Formula  Symmetry  System  Theory  Remark  Result  experiment
Ge2HfW2Zr  I4mm  at the lattice parameters of HfZrV2Ge2  MS0  -  DOS near E_F (about ±0.2 eV) 0.413 states/eV per atom  -
InZr3  I4/mmm  -  HSE06  -  DOS near E_F (about ±0.2 eV) 0.659 states/eV per atom; average electron speed at the Fermi level 3.972 10⁵ m/s  -
TaMoSi3C5  R3m  -  HSE12s  -  DOS near E_F (about ±0.2 eV) 0.268 states/eV per atom  -
AgCaCuY  F-43m  -  OFR2  -  DOS near E_F (about ±0.2 eV) 0.714 states/eV per atom; average electron speed at the Fermi level 5.389 10⁵ m/s  -
Ga2Si2Y  C2/m  -  HSE06  -  DOS near E_F (about ±0.2 eV) 0.372 states/eV per atom  -
Ta2Si3C4Ge  I-4m2  -  revTPSS  doubtful  DOS near E_F (about ±0.2 eV) 0.500 states/eV per atom  -
titanium monoaluminide  Pnma  -  PBEsol  -  DOS near E_F (about ±0.2 eV) 0.622 states/eV per atom; Voigt–Reuss–Hill shear modulus 70.68 GPa; Young's modulus (Voigt–Reuss–Hill average) 177.5 GPa; relative energy vs. the P4/mmm polymorph 23.80 meV/atom; Hill-averaged Poisson ratio 0.256; polycrystalline longitudinal sound velocity 7.403 km s⁻¹  TiAl (P4/mmm): shear modulus = 66 GPa, Young's modulus = 176 GPa; TiAl (γ, P4/mmm): Poisson's ratio = 0.238
BiS2Sc  C2/c  -1.6% strain applied along the [010] axis  HSE06  -  DOS near E_F (about ±0.2 eV) 0.123 states/eV per atom; σ (uniaxial, tension positive) -1.426 GPa  -
AgMg2Ti3  P4/mmm  -  vdW-DF2  -  DOS near E_F (about ±0.2 eV) 1.138 states/eV per atom; DOS spin polarization near E_F -6.64 %; max. atomic spin moment m_s 0.811 Bohr magnetons  -
Ga2NP  R3m  -1% strain applied along the [1-100] axis  PBEsol  -  DOS near E_F (about ±0.2 eV) 0.079 states/eV per atom; free-carrier plasma energy averaged over all directions 1.663 eV; direction-averaged ρλ 82.81 10⁻¹⁶ Ω m²; strain energy per atom 0.661 meV/atom; σ (uniaxial, tension positive) -1.381 GPa  -
CaP2Pd2  P4/mmm  -  LAK  -  DOS near E_F (about ±0.2 eV) 0.311 states/eV per atom  -
Sc3SeTe2  P-3m1  -  MS1  -  DOS near E_F (about ±0.2 eV) 0.750 states/eV per atom  -